Calculated properties

DFT (PBE) run on Ta₂VN₃ in P6̄2m finished: average DOS within approximately ±0.2 eV of the Fermi level = 0.200 states/eV per atom
DFT (PBEsol) run on Ta2NbSi6, (001) film, about 13 Å thick ({0001} on the underlying hexagonal axes), with W for the outermost Ta finished: average DOS within approximately ±0.2 eV of the Fermi level = 0.469 states/eV per atom
DFT (PBEsol) run on TiMoN₂, thin film exposing the (101̄0) face, ≈7-Å-thick layer finished: average DOS within approximately ±0.2 eV of the Fermi level = 0.577 states/eV per atom
DFT (PBEsol) run on GeSi4C in P3m1 finished: average DOS within approximately ±0.2 eV of the Fermi level = 0.134 states/eV per atom